When gaseous BHCl2 (name: dichloroborane) is calculated with G0W0@ωB97X-D3(BJ)//ωB97X-D3(BJ), the binding energy of occupied level 1 (counted from the highest, with levels of like energy grouped) is 12.1 eV, the binding energy of occupied level 2 (counted from the highest, with levels of like energy grouped) is 12.4 eV, the binding energy of occupied level 3 (counted from the highest, with levels of like energy grouped) is 13.7 eV, the binding energy of occupied level 4 (counted from the highest, with levels of like energy grouped) is 15.1 eV, the binding energy of occupied level 5 (counted from the highest, with levels of like energy grouped) is 15.4 eV and the binding energy of occupied level 6 (counted from the highest, with levels of like energy grouped) is 18.0 eV.
We ran G0W0@ωB97X-D3(BJ)//ωB97X-D3(BJ) on gaseous ScCl3(SMe2) (name: trichloro(dimethyl sulfide)scandium) (remark: not checked against measurements) and found that its binding energy of occupied level 1 (counted from the highest, with levels of like energy grouped) is 11.0 eV, its binding energy of occupied level 2 (counted from the highest, with levels of like energy grouped) is 11.1 eV, its binding energy of occupied level 3 (counted from the highest, with levels of like energy grouped) is 11.5 eV, its binding energy of occupied level 4 (counted from the highest, with levels of like energy grouped) is 11.7 eV, its binding energy of occupied level 5 (counted from the highest, with levels of like energy grouped) is 12.2 eV and its binding energy of occupied level 6 (counted from the highest, with levels of like energy grouped) is 12.7 eV.
When gaseous Rh(allyl)2 (name: bis(allyl)rhodium) is calculated with G0W0@ωB97X-D3(BJ)//ωB97X-D3(BJ) (remark: not checked against measurements), the binding energy of occupied level 1 (counted from the highest, with levels of like energy grouped) is 7.4 eV, the binding energy of occupied level 2 (counted from the highest, with levels of like energy grouped) is 7.6 eV, the binding energy of occupied level 3 (counted from the highest, with levels of like energy grouped) is 8.0 eV, the binding energy of occupied level 4 (counted from the highest, with levels of like energy grouped) is 8.3 eV, the binding energy of occupied level 5 (counted from the highest, with levels of like energy grouped) is 8.3 eV and the binding energy of occupied level 6 (counted from the highest, with levels of like energy grouped) is 8.8 eV.
We ran G0W0@ωB97X-D3(BJ)//ωB97X-D3(BJ) on gaseous ZnEt(OSiMe3) (name: ethyl(trimethylsiloxo)zinc) and found that its binding energy of occupied level 1 (counted from the highest, with levels of like energy grouped) is 9.9 eV.
We ran G0W0@ωB97X-D3(BJ)//ωB97X-D3(BJ) on gaseous La(vinyl)3 (name: trivinyllanthanum) (remark: not checked against measurements) and found that its binding energy of occupied level 1 (counted from the highest, with levels of like energy grouped) is 8.5 eV, its binding energy of occupied level 2 (counted from the highest, with levels of like energy grouped) is 8.7 eV, its binding energy of occupied level 3 (counted from the highest, with levels of like energy grouped) is 9.0 eV, its binding energy of occupied level 4 (counted from the highest, with levels of like energy grouped) is 10.0 eV, its binding energy of occupied level 5 (counted from the highest, with levels of like energy grouped) is 10.3 eV and its binding energy of occupied level 6 (counted from the highest, with levels of like energy grouped) is 13.4 eV.
When gaseous GaF (name: gallium monofluoride) is calculated with G0W0@ωB97X-D3(BJ)//ωB97X-D3(BJ), the binding energy of occupied level 1 (counted from the highest, with levels of like energy grouped) is 10.5 eV.
When gaseous Mo(PMe3) (name: (trimethylphosphine)molybdenum) is calculated with G0W0@ωB97X-D3(BJ)//ωB97X-D3(BJ) (remark: not checked against measurements; a ground state's spin is unsure), the binding energy of occupied level 1 (counted from the highest, with levels of like energy grouped) is 5.0 eV, the binding energy of occupied level 2 (counted from the highest, with levels of like energy grouped) is 7.1 eV, the binding energy of occupied level 3 (counted from the highest, with levels of like energy grouped) is 7.3 eV, the binding energy of occupied level 4 (counted from the highest, with levels of like energy grouped) is 7.5 eV, the binding energy of occupied level 5 (counted from the highest, with levels of like energy grouped) is 9.9 eV and the binding energy of occupied level 6 (counted from the highest, with levels of like energy grouped) is 10.6 eV.
We ran G0W0@ωB97X-D3(BJ)//ωB97X-D3(BJ) on gaseous Ni(PMe3) (name: (trimethylphosphine)nickel) (remark: not checked against measurements; a ground state's spin is unsure) and found that its binding energy of occupied level 1 (counted from the highest, with levels of like energy grouped) is 5.5 eV, its binding energy of occupied level 2 (counted from the highest, with levels of like energy grouped) is 5.6 eV, its binding energy of occupied level 3 (counted from the highest, with levels of like energy grouped) is 6.0 eV, its binding energy of occupied level 4 (counted from the highest, with levels of like energy grouped) is 10.0 eV, its binding energy of occupied level 5 (counted from the highest, with levels of like energy grouped) is 11.8 eV and its binding energy of occupied level 6 (counted from the highest, with levels of like energy grouped) is 13.7 eV.